{"formula": "Sr3In6PbAs5", "sg": "P-62m", "case": "middle impurity pair", "xc": "r²SCAN", "shortest distance between the two Pb atoms [Å]": 4.971}
{"formula": "AgCu7PbN3", "sg": "Cm", "case": "two dopants in close proximity", "xc": "GGA-PBEsol", "remark": "doubtful: the cells may differ in a second way, such as a distortion that only some of them made, so their differences needn't come from the stated change", "shortest distance between the two Pb atoms [Å]": 4.496}